First-principles data

Crystal & Space group & System & Theory & Remark & Result \\
\hline
Ca/Zr co-substituted wurtzite AlN with cation-site fractions of 12.5% Ca and 12.5% Zr & - & unstressed, disorder represented by a single Al$_{36}$Ca$_{6}$Zr$_{6}$N$_{48}$ quasirandom cell & GGA-PBEsol & not checked against measurements & a 3.269 Å; unit-cell edge c 5.071 Å \\
amorphous InGaO_x (In/Ga = 3/1) & - & O atom (neighbours Ga at 1.84 Å (which has 4 O), In at 2.08 Å (5 O), In at 2.13 Å (5 O); 2.16 Å from the defect) at an O vacancy (charge +2; the missing O was bonded to 4 In; nearest metals In at 2.3 Å, In at 2.3 Å, In at 2.5 Å, In at 3.0 Å and In at 3.2 Å) & r2SCAN with half a core hole & such values missed their lab check; a learned potential made the glass; includes a lasting rearrangement of the glass & chemical shift of the O K absorption edge onset vs. the same atom with the defect absent -0.32 eV; O K-edge NEXAFS centroid shift referenced to the same atom without the defect -0.43 eV \\
beta-Si$_{3}$N$_{4}$ & - & complex formed by C incorporated on the Si sublattice and O incorporated on the N sublattice (C$_{\mathrm{Si}}$–O$_{\mathrm{N}}$), charge -2, spin 1/2, on the N site with 3 Si at a mean 1.74 Å, about C1 symmetry, nucleus: Si with 4 N at 1.71 to 1.74 Å, 2.51 Å from the atom with the most spin & DD-PBE0 on HSE06 geometries & the isotropic part lacks core polarization & ²⁹Si isotropic hf coupling (A$_{xx}$ + A$_{yy}$ + A$_{zz}$)/3 -63.2 MHz; ²⁹Si dipolar hyperfine coupling T (A∥ = a$_{iso}$ + 2T) -3.79 MHz \\
alpha-Al2O3 & R-3c & P on O's site, charge -1, no free-carrier scattering, averaged over directions & HSE06 (partly with r2SCAN force constants) + T-matrix and Boltzmann transport & the same calculation in r2SCAN missed its lab check on dopants that give free carriers; the defect's scattering is probably a little low & threshold defect concentration (10% decrease in lattice thermal conductivity κ$_{lat}$, 300 K) 2.7e+19 cm⁻³; threshold defect concentration (50% decrease in lattice thermal conductivity κ$_{lat}$, 300 K) 4.4e+20 cm⁻³ \\
TaCl$_{3}$ adsorbed on the N-terminated (10$\bar{1}$1) surface of ε-TaN & - & - & rev-vdW-DF2 & this method missed its lab check on binding energies & adsorption Gibbs free energy ΔG$_{ads}$(T, p) at T = 200 °C and p = 10 Pa, harmonic approximation -4.31 eV; adsorption Gibbs free energy ΔG$_{ads}$(T, p) at T = 300 °C and p = 10 Pa, harmonic approximation -4.03 eV; adsorption Gibbs free energy ΔG$_{ads}$(T, p) at T = 400 °C and p = 10 Pa, harmonic approximation -3.76 eV \\
Si(100) slab with H surface coverage of 10.2 atoms per square nanometre, built from the bare p(2×2) surface with buckled dimers & - & removal of one surface atom as SiH4(g), simulation cell with a 1.18 nm² cross-section parallel to the surface & HSE06//r2SCAN+rVV10 & not checked against measurements; a rebuilt layer, which a real surface needn't reach; an upper bound & energy required for removal at the least strongly held site found, any ligands being taken from the surface 3.58 eV \\
TiSi & Pnma & randomly placed Si vacancies, 3.1 per 100 lattice sites, or 6% of the Si sites & GGA-PBEsol & - & smallest nearest-neighbour separation between silicon atoms 2.36 Å; smallest separation between any silicon atom and its nearest titanium neighbour 2.50 Å; smallest nearest-neighbour separation between titanium atoms 3.07 Å \\
monoclinic HfO$_{2}$ & No. 14 & complex formed by S incorporated on the O sublattice and the H interstitial (S$_{\mathrm{O}}$–H$_{\mathrm{i}}$), charge -1, at a 3-fold site of O, C1 symmetry, local vibrational mode: the 2nd highest of 3 & r²SCAN & - & fraction of the mode's kinetic energy localized on the defect's H atom 0.97 \\
amorphous oxide with a metal composition of In:Ga:Zn = 1:2:1 & - & O atom (bonded to 1 In, 1 Ga and 1 Zn; 3.16 Å from the defect) at interstitial H (charge -1; as a hydroxyl; nearest metals Ga at 2.5 Å, Ga at 2.6 Å, Zn at 2.6 Å, In at 2.8 Å and Ga at 2.8 Å) & r²SCAN & not checked against measurements; a learned potential made the glass; it may ionize in a larger cell; metals trap two of the electrons, and in HSE06 such forms are almost never as stable as charge +1; without the cell's charged background, about 0.2 eV higher per unit of positive charge; with the core hole its sign may differ & initial-state ΔBE(O 1s) vs. the O mean in the defect-free film -0.55 eV; initial-state O 1s core-level shift (CLS) from the same atom's binding energy in the pristine structure 0.00 eV \\
monolayer Ga$_{2}$S$_{3}$ in the α-In$_{2}$Se$_{3}$ structure & - & at -4% biaxial strain, in a form that is polar, but stacked as AbBaC, on the polar form's lattice & r2SCAN+rVV10 & not checked against measurements & relative energy with respect to the polar structure 11.73 meV per 5-atom cell \\
CH$_{3}$CH$_{2}$CH$_{2}$* → CH$_{3}$CH$_{2}$CH* + H* on Mo(321) & - & - & harmonic transition-state theory on rev-vdW-DF2 & this method missed its lab check on barriers & 200 °C forward rate constant, log10(k/s⁻¹) 7.1; 300 °C forward rate constant, log10(k/s⁻¹) 8.0; 400 °C forward rate constant, log10(k/s⁻¹) 8.7; log10 of the backward rate constant in site⁻¹ s⁻¹ at 300 °C and unit coverages 6.0 \\
clean (0001) facet of Ru & - & tetrakis(dimethylamido)hafnium adsorbed on a full inhibitor layer of N,N-dimethylaniline (bound by PhNMe2 → C8H10N* + ½ H2; 1.9 per nm²), cell footprint 1.57 nm² & transition-state theory on optB88-vdW//r2SCAN+rVV10 & not checked against measurements; with estimated vibrations & activation energy of non-dissociative desorption at 250 °C (Arrhenius) 0.94 eV; log10 k$_{des}$ (k$_{des}$ in s⁻¹) for desorption of the intact molecule at 150 °C 7.9; log10 k$_{des}$ (k$_{des}$ in s⁻¹) for desorption of the intact molecule at 250 °C 10.0; log10 k$_{des}$ (k$_{des}$ in s⁻¹) for desorption of the intact molecule at 350 °C 11.5 \\
hexagonal Os & No. 194 & suspended (11$\bar{2}$0)-oriented film, 1.1 nm in thickness,, thickness 8 ML, temperature 300 K, current direction [0001] & r²SCAN & not checked against measurements; the relaxation wasn't fully converged; magnetic here, unlike the bulk, perhaps spuriously; functionals differ widely on its moments & ballistic conductance per unit width 14.3 G₀/nm; ballistic conductance per unit area 1.01 ×10¹⁵ S/m²; ratio of ballistic conductance per cross-sectional area to that of the bulk 0.701; (σ/τ)/(σ/τ)_bulk at equal constant τ 0.354; ratio of majority-spin to total ballistic conductance 52 % \\
amorphous oxide with a metal composition of In:Ga:Zn = 5:1:6 & - & In atom (neighbours O at 2.01, 2.06, 2.19, 2.20 and 2.40 Å; nearest metal In at 3.17 Å; 3.94 Å from the defect) at an O vacancy holding two H (charge +1; as one H on metal and a hydroxyl; the missing O was bonded to 2 In and 1 Ga; nearest metals Ga at 1.9 Å, In at 2.4 Å, In at 2.5 Å, Zn at 3.2 Å and Zn at 3.7 Å) & HSE06 on r2SCAN geometries & a learned potential made the glass; this form is never the stable one in HSE06 & s-projected atomic spin population (PAW sphere) 0.003 electrons; n$_{p}$↑ − n$_{p}$↓ within the atomic PAW sphere 0.001 electrons; d contribution to the atomic spin moment inside the PAW sphere 0.000 electrons \\
the gas-phase reaction [Mg(OSiMe3)2]2 → 2 Mg(OSiMe3)2 & - & - & a collision-limit estimate on ωB97M-V//PBE0-D3(BJ) & not checked against measurements & log10 of the upper-bound first-order rate constant (s⁻¹) in the high-pressure limit at 200 °C -9.5; log10 of the upper-bound first-order rate constant (s⁻¹) in the high-pressure limit at 300 °C -4.2; log10 of the upper-bound first-order rate constant (s⁻¹) in the high-pressure limit at 400 °C -0.5 \\
amorphous Ga2O3 & - & Ga atom (bonded to 4 O at 1.77 to 2.00 Å), defect-free, quenched sample 1 & LAK on r2SCAN geometries & such values missed their lab check; a learned potential made the glass; the sign means little, as η is near 1 & ⁷¹Ga quadrupole coupling constant (C_Q) 30.1 MHz \\